{"formula": "HfZrCu₆", "sg": "Pmm2", "case": "V_{Cu}[0] center (site 3 of 4), 32-atom supercell", "xc": "hybrid DFT (HSE06)", "near-Fermi-level density of states (DOS, window half-width ≈ 0.4 eV) [states/eV per atom]": 0.419}
{"formula": "Ir₈SiGe₃", "sg": "Pm", "xc": "r2SCAN+SOC", "near-Fermi-level density of states (DOS, window half-width ≈ 0.4 eV) [states/eV per atom]": 0.505}
{"formula": "Pd₃Au₂In₂", "sg": "R-3m", "xc": "r2SCAN-L", "near-Fermi-level density of states (DOS, window half-width ≈ 0.4 eV) [states/eV per atom]": 0.342}
{"formula": "Cu₂GeTe₃", "sg": "Cm", "xc": "r2SCAN+SOC", "near-Fermi-level density of states (DOS, window half-width ≈ 0.4 eV) [states/eV per atom]": 0.191}